Calculated properties

We ran HSE06 on the complex formed by N substituting for O and an O monovacancy in HfZrO4 (hafnium zirconate) [Pc] (ordered phase of the alloy, minimum-energy defect configuration at each q) (remark: the supercell may bias an open shell's anisotropy; its two charges lie on unlike sites or axes; a charge isn't stable at this strain; not checked against measurements) and found that its CTL (0/-1) referenced to the valence band edge, +2% in-plane biaxial strain on (001) is 3.956 eV.

We ran r²SCAN on GaAs (gallium(III) arsenide) [F-43m] (under hydrostatic tension) and found that its E_strain at 0.8% mean linear strain is 2.8 meV atom⁻¹, its E_strain at 2% mean linear strain is 17.2 meV atom⁻¹, its E_strain at 4% mean linear strain is 64.0 meV atom⁻¹, its E_strain at 6% mean linear strain is 134.3 meV atom⁻¹, its E_strain at 8% mean linear strain is 223.0 meV atom⁻¹ and its E_strain at 10% mean linear strain is 325.7 meV atom⁻¹.

We ran r²SCAN on an O atom (bonded to 2 In, 1 Ga and 1 Zn; 3.80 Å from the defect) at interstitial H (charge -1; as a hydroxyl; nearest metals In at 2.6 Å, In at 2.6 Å, Ga at 2.7 Å, Zn at 2.8 Å and In at 3.1 Å) in amorphous In-Ga-Zn oxide (In:Ga:Zn = 3:1:2) (remark: such values missed their lab check; a learned potential made the glass; it may ionize in a larger cell; metals trap two of the electrons, and in HSE06 such forms are almost never as stable as charge +1) and found that its ¹⁷O QCC (C_Q) is 3.85 MHz and its EFG asymmetry parameter η is 0.80.

When one Ar atom in amorphous-phase Nb2O5 is calculated with PBE0-D3(BJ) on r2SCAN+rVV10 geometries (remark: not checked against measurements; a learned potential made the glass; in some cells the top is approximate, as no saddle converged), the median percolation barrier for permeation through 5 glass cells, each measured from the free gas is 2.32 eV and the migration barrier from the lowest-energy site to the highest saddle point on the most favorable path through the glass, median across 5 simulation cells is 1.97 eV.

We ran r²SCAN on the +2 charge state of the peroxide created when holes self-trap in amorphous 3:2:1 In-Ga-Zn oxide (avg. of sites at the VB top, E_F at the CB bottom, vs. perfect film) (remark: a learned potential made the glass; not checked against measurements, and a related check on crystals missed) and found that its defect formation energy E^f[X^q] for q = +2 is 2.73 eV.

When (cyclopentadienyl)tris(dimethylamido)hafnium adsorbed on a full inhibitor layer of acetic acid (bound by AcOH + OH* → C2H3O2* + H2O; 6.7 per nm²) on amorphous HfO2 with 6.7 OH per nm² (1.19 nm² cell) is calculated with r2SCAN+rVV10 (remark: one patch of a glass that a learned potential made), the shortest H–O distance between the molecule and an inhibitor (H in the molecule, O in the inhibitor) is 2.45 Å, the z-position of the precursor Hf relative to the top heavy atom of the undisturbed layer is 1.8 Å and the Bader net charge of the adsorbate is 0.02 e.

We ran ωB97M-V//ωB97X-D3(BJ) on H loss from MgH(NH2)⁺ to give Mg(NH2)⁺ in the gas phase (remark: not checked against measurements) and found that its 0 K dissociation energy is 1.51 eV.

We ran r2SCAN+rVV10 on the etch step (*O)SiF3 + H2O(g) → *OH + SiF3(OH)(g) (H2O breaking the last Si-O back bond; once the site has reacted with 2 HF) on (101) face of low cristobalite (SiO2) bearing 4.9 F atoms per nm² (simulation cell of 1.63 nm²) and found that its Si-O distance at the transition state (a bond that the reaction forms) is 1.73 Å, its O-H distance at the transition state (a bond that the reaction forms) is 1.26 Å, its scissile O–H bond length in the transition structure is 1.17 Å, its scissile Si–O bond length in the transition structure is 1.95 Å and its lower limit of the transition-state imaginary vibrational frequency is 1004 1/cm.

We ran scalar-relativistic r2SCAN on an isolated system of one neutral zinc atom and one neutral gallium atom (lowest-lying electronic state obtained) and found that its ΔE from the lowest to the next-lowest electronic configuration found at R = 1.2 Å is 0.86 eV, its ΔE from the lowest to the next-lowest electronic configuration found at R = 1.3 Å is 0.49 eV, its ΔE from the lowest to the next-lowest electronic configuration found at R = 1.4 Å is 0.16 eV, its ΔE from the lowest to the next-lowest electronic configuration found at R = 1.5 Å is 0.14 eV, its ΔE from the lowest to the next-lowest electronic configuration found at R = 1.6 Å is 0.41 eV and its ΔE from the lowest to the next-lowest electronic configuration found at R = 1.8 Å is 0.91 eV.

When an O atom (bonded to 2 Ga and 1 Zn; 3.91 Å from the defect) at interstitial H (charge -1; as H on metal; nearest metals Ga at 1.6 Å, Ga at 2.1 Å, Zn at 2.9 Å, Ga at 3.2 Å and Ga at 3.2 Å) in amorphous oxide with a metal composition of In:Ga:Zn = 2:1:2 is calculated with r²SCAN (remark: not checked against measurements; a learned potential made the glass; usually not the lowest form at this charge; without the cell's charged background, about 0.2 eV higher per unit of positive charge; with the core hole its sign may differ), the initial-state contribution to the O 1s binding energy shift from the average over O atoms in the defect-free film is -0.16 eV and the ΔE_B(O 1s, initial state) with respect to the same site in the defect-free cell is 0.14 eV.

We ran ωB97M-V//ωB97X-D3(BJ) on gaseous ZrF2Cl2 (name: dichlorodifluorozirconium) and found that its energy of the optimised cation relative to the vertically ionised molecule is -0.85 eV and its ΔE for anion relaxation from the neutral equilibrium structure is -0.85 eV.

When Zn substituting for Al in alpha-aluminium oxide [R-3c] (charge 0, spin 1/2, about C1 symmetry, nucleus: O with 4 Al at 1.86 to 1.99 Å, 2.65 Å from the atom with the most spin) is calculated with DD-PBE0 on HSE06 geometries, the isotropic ¹⁷O hyperfine constant A_iso is -5.75 MHz, the ¹⁷O axial hyperfine parameter b with A∥ = a + 2b is -7.31 MHz, the electric quadrupole interaction constant eQV_zz/h of O-17 is 1.69 MHz and the Voronoi atomic spin population ρ is 0.040 electrons.

We ran r²SCAN on an O atom (bonded to 3 In and 1 Zn at 2.01 to 2.32 Å) in amorphous In-Zn oxide (In:Zn = 1:1) (defect-free, quenched sample 1) (remark: such values missed their lab check; a learned potential made the glass) and found that its ¹⁷O QCC (C_Q) is 2.76 MHz and its EFG asymmetry parameter η is 0.72.

When a 4-atom Sn cluster on Si(111), with one H on each top Si atom (unreacted with the surface) is calculated with HSE06+D3(BJ)//r2SCAN+rVV10 (remark: the same calculation in r2SCAN+rVV10 missed its lab check; rests on an intact structure that is metastable against reacting with the surface; the flat form isn't level), the energy of the heaped or upright form less the flat-lying form is 0.35 eV.

We ran r2SCAN+rVV10 on O-deficient, Sc-doped monoclinic Hf0.5Zr0.5O2 (P21/c), 12.5% of cation sites holding Sc and 3.12% of O sites empty for charge neutrality (epitaxially strained to the (111) plane of the polar phase at +2% biaxial strain, in its own lowest-energy orientation, single Hf14Zr14Sc4O62 SQS) (remark: not checked against measurements) and found that its shortest axis of the pseudocubic unit cell is 4.973 Å, its intermediate axis length of the pseudocubic unit cell is 5.111 Å and its longest pseudocubic lattice constant is 5.313 Å.

When CCO* → C2* + O* on Rh(111) is calculated with RPBE//rev-vdW-DF2 (remark: not checked against measurements), the ΔE of reaction with adsorbates at infinite separation is 1.34 eV.

We ran B3LYP-D4/C-PCM with no outer waters on the neutral complex [Ta(C2H3O2)(OH)4(H2O)] in water (octahedral, singlet, ligand bound by 1 carboxyl O; ligand, in any protonation state: acetate) and found that its bond distance between the tantalum centre and the carboxyl O donor atom is 2.101 Å, its minimum tantalum–oxygen bond length to an OH ligand is 1.921 Å, its Ta–OH bond length (max) is 1.949 Å and its bond length R(Ta–OH₂) is 2.272 Å.

When an O atom (of a hydroxyl; neighbours Zn at 1.99 Å (which has 5 O), Zn at 2.01 Å (4 O); H at 0.969 Å; 0.97 Å from the defect) at interstitial H (charge -1; as a hydroxyl; nearest metals Zn at 2.4 Å, Zn at 2.5 Å, Zn at 2.8 Å, In at 2.9 Å and Ga at 2.9 Å) in amorphous oxide with a metal composition of In:Ga:Zn = 1:3:2 is calculated with r²SCAN (remark: such values missed their lab check; a learned potential made the glass; metals trap two of the electrons, and in HSE06 such forms are almost never as stable as charge +1), the ¹⁷O QCC (C_Q) is -6.49 MHz and the EFG asymmetry parameter η is 0.30.

When antisite mixing between the sublattices of PdAl [P213] (degree of long-range order η = 0.75, 1 for perfect order, 0 for a random alloy) is calculated with LDA on PBEsol geometries, the Fermi-level DOS per atom is 0.30 states/(eV atom) and the excess energy per atom over the defect-free crystal is 0.179 eV/atom.

We ran r2SCAN + Boltzmann transport with a constant mean free path on LaPtIn [P-62m] (after r2SCAN structural relaxation) (remark: this method missed its lab check) and found that its apparent carrier conc. n_Hall at 295 K (from magnitude of avg. R_H) is 2.73 ×10²² cm⁻³ and its μ_H(295 K) per nm of mean free path is 1.23 cm²/(V s).

We ran ωB97M-V//ωB97X-D3(BJ) on the gas-phase dissociation SnCp(OH) → SnCp + OH (remark: not checked against measurements) and found that its BDE at 0 K is 4.02 eV.

We ran rev-vdW-DF2 with HSE06 band edges on interstitial Cr in zinc-blende ZnSe [F-43m] (with the pure elements as reservoirs) (remark: a lower state may be missing; not checked against measurements) and found that its formation energy with the Fermi level at midgap is 2.22 eV and its defect charge state q (E_F at midgap) is 1 e.

When gaseous GaMe2(SMe)⁻ (doublet, anion of: (methanethiolato)dimethylgallium) is calculated with ωB97X-D3(BJ), the zero point energy (ZPE) is 2.968 eV.

When a C atom (in C4H10Ga; bonded to 2 H, C and Ga) of reacted GaEt3 (split into C4H10Ga (on Mo) and C2H5 (on Mo)) on bare Mo(110) (coverage 0.89 per nm²) is calculated with PBEsol ΔSCF on r2SCAN+rVV10 geometries (remark: not checked against measurements; other products may be lower), the core-level C 1s binding-energy shift (relative to C bonded to 2 H, C and Ga in gaseous GaEt3, after adding the adsorbate-free surface's work function) is -1.03 eV.